Calculations on Ti₂V₁₀Cr₃Mo (Pmmm) with r²SCAN yield a cell volume per atom of 13.4 Å³/atom.
Calculations on VS (vanadium monosulfide) (P6̄m2) with PBEsol yield a density of states N(E) averaged over approximately EF ± 0.4 eV of 0.680 states/eV per atom.
With HSE06, we obtain for Yb2AgAuIn4 (Amm2) a density of states N(E) averaged over approximately EF ± 0.4 eV of 0.273 states/eV per atom and an E_mix (ref. YbAuIn₂ and YbAgIn₂, both Cmcm) of 3.610 meV per atom.
Calculations on a strontium dopant on a potassium site (Sr_K) (12-fold site) in K₃Zn₂F₇ (I4/mmm) (1 of 6 replaced) with HSE06 (remark: doubtful: it includes the strain energy of another functional's geometry) yield a substitutional energy of 0.33 eV.
Calculations on a (0 0 1)-oriented MoRu₆Al₅ surface (Immm) (19.0 Å thick) with HSE06 yield a work function Φ of 4.76 eV.
With r2SCAN+rVV10, we obtain for In₂AlPSbAs (Pm) (remark: doubtful: it includes the strain energy of another functional's geometry) an E_form of -0.33 eV atom⁻¹.
Calculations on Sr4Au4BiSb (P4/m) with r2SCAN+SOC yield a density of states N(E) averaged over approximately EF ± 0.4 eV of 0.480 states/eV per atom and an E_mix (ref. Sr₂Au₂Bi and Sr₂Au₂Sb, both P4/mbm) of 3.604 meV per atom.
Calculations on a (1 0 0)-oriented NbGeAs surface (P4/nmm) (8.9 Å thick) with r²SCAN yield a work function Φ of 4.57 eV.